Computed values

At the RPBE ΔSCF on r2SCAN+rVV10 geometries level, a surface Ni atom (bonded to 6 Al and 3 Ni, and to N of the adsorbate; 0.1 Å below the adsorbate-free surface's top heavy atom; one of 2 alike) beside intact adsorbed NO on bare NiAl (110) substrate (adsorption density 1.08 nm⁻²) (remark: its lab check passed, but had no case like this) shows a Ni 2p3/2 binding energy (referenced to the Fermi level, calibrated to one measured line) of 852.72 eV and a Ni 2p3/2 BE shift from the substrate signal of -0.15 eV.